First-principles data

Q: What does PBE0-D3(BJ) on r²SCAN+rVV10 geometries give for the reaction Si-O + HBr → Si-Br + H-O of one molecule with one Si-O bond in amorphous SiO2 with one OH group to six Si (modelled as Si36O75H6) (at one 1.61 Å bond picked as typical, with the attacked Si bonded to 4 O, and the leaving O to 2 Si at an angle of 170° to the bond) (remark: the same calculation in r2SCAN+rVV10 missed its lab check on reaction energies; the glass is a bond-switching model; the attacked bond doesn't fully break)?
A: The reaction energy (from the free gas and the empty glass, negative if favourable) is 1.27 eV.

Task: estimate the r²SCAN on r²SCAN+rVV10 geometries result for the reaction C-C + HBr → C-Br + H-C of one molecule with one C-C bond in hydrogenated amorphous carbon (a-C:H) with 36% H (modelled as C96H54) (at one 1.58 Å bond picked as typical, with the attacked C bonded to 2 H and 2 C, and the leaving C to 1 H and 3 C at angles of 101°, 106° and 113° to the bond) (remark: the same calculation in r2SCAN+rVV10 missed its lab check on reaction energies; the glass is a bond-switching model).
Answer: reaction energy (from the free gas and the empty glass, negative if favourable) 0.26 eV

Task: estimate the RPBE//rev-vdW-DF2 result for the elementary step HCHO* ⟶ CH2* + O* on a Ru(0001) surface precovered with 2,3-dimethylbutadiene at 1.3 nm⁻² (1.59 nm² cell, dmbd: 2,3-dimethylbutadiene) (remark: not checked against measurements).
Answer: reaction energy (each species adsorbed separately) -1.10 eV

Task: estimate the RPBE//rev-vdW-DF2 result for splitting of chemisorbed MoCl4 into adsorbed MoCl3 and a chlorine adatom on Si-terminated Mo5Si3(110) (remark: this method puts whole depositions too far uphill; a bond is so stretched that an adsorbate may be little more than its pieces).
Answer: reaction energy (each species adsorbed separately) -1.33 eV

Task: estimate the r²SCAN+rVV10 result for the reaction CH3* + H* → CH2* + H2(g) (elimination from an adsorbed fragment; the group's H leaves with the other site's H) at two bonded surface atoms (Si-CH3 and C-H) on otherwise H-covered 4H-SiC(11-20) (1.07 nm² cell) (remark: not checked against measurements; the path's product lies well above the lowest).
Answer: reaction energy (to the separated products) 4.09 eV, reaction energy (to the adsorbed products, before desorption) 4.04 eV and desorption energy of the gaseous product 0.05 eV

Task: estimate the optB88-vdW//rev-vdW-DF2 result for conversion of the ring species cyclo[CH(SiI)CHCHCHCH]* to cyclo[CH(Si)CHCHCHCH]* with release of I* onto Si/Ti-terminated Ti5Si3(0001) (remark: not checked against measurements; the program warned about an electronic state).
Answer: reaction energy (each species adsorbed separately) -1.18 eV

Q: What does RPBE//r²SCAN+rVV10 give for the reaction O-H* + WF6 → O-WF5* + HF (first ligand exchange) on AlN(10-10) with OH on every surface Al and H on every surface N, one per atom (0.93 nm² surface cell) (remark: not checked against measurements)?
A: The reaction energy (from the separated reactants to the separated products) is 0.19 eV, the reaction energy (from the separated reactants to the adsorbed products, before desorption) is -0.02 eV and the desorption energy of the gaseous product is 0.21 eV.

Task: estimate the optB88-vdW//rev-vdW-DF2 result for the reaction H2O* → OH* + H* on Rh(111) precovered with 2.5 Me-amd per nm² (1.57 nm² cell, Me-amd: N,N'-dimethylacetamidinate) (remark: not checked against measurements).
Answer: reaction energy (each species adsorbed separately) 0.06 eV